According to rSCAN, Se substituting for N in wurtzite AlN [P63mc] (under +0.75% of biaxial strain in the (0001) plane, 1 in 18) (remark: doubtful) has a net μ_spin per cell of 0.333 Bohr magnetons and a largest on-site spin moment of 0.009 Bohr magnetons.